- C2 Si1 Zr4 in Cmcm: r²SCAN with the coupling to phonons Sommerfeld coefficient γ in r2SCAN, with any correction for spin-orbit coupling 10.85 mJ/(mol K²)